Simulation summary

We ran r²SCAN+rVV10 on dicarbonyl(cyclopentadienyl)(ethyl)ruthenium adsorbed on a full inhibitor layer of acetic acid (bound by AcOH + NH2* → C2H3O2* + NH3; 4.3 per nm²) on amorphous Si₃N₄, surface groups: 4.3 NH₂/nm² + 4.3 NH/nm² (in-plane cell area 1.16 nm²) (remark: one patch of a glass that a learned potential made; the slab has a lower form) and found that its d_min(H_molecule–N_surface) is 2.52 Å, its elevation of the precursor's Ru above the highest non-hydrogen atom of the undisturbed layer is 1.5 Å and its Q_Bader(adsorbate) is 0.01 e. When H2 adsorbed on a full inhibitor layer of 1,2,4-triazole (bound by triazole + OH* → C2H2N3* + H2O; 3.4 per nm²) on amorphous SiO₂ surface with an OH density of 4.1 nm⁻² (in-plane cell area 1.45 nm²) is calculated with r²SCAN+rVV10 (remark: one patch of a glass that a learned potential made; the slab has a lower form), the d_min(H_molecule–N_surface) is 2.73 Å and the Q_Bader(adsorbate) is 0.00 e. We ran r²SCAN+rVV10 on aniline adsorbed on amorphous Si2N2O with 1.7 NH2, 3.4 OH and 3.4 NH per nm² (1.18 nm² cell) (remark: one patch of a glass that a learned potential made; the slab has a lower form) and found that its d_min(H_molecule–N_surface) is 2.06 Å and its Q_Bader(adsorbate) is 0.02 e. When butanethiol adsorbed on AlN(0001), with NH2 on three in four of the top Al atoms and NH3 on the rest (1.00 nm² cell) is calculated with r²SCAN+rVV10 (remark: the polar slab has an unscreened field), the d_min(H_molecule–N_surface) is 2.36 Å and the Q_Bader(adsorbate) is -0.02 e.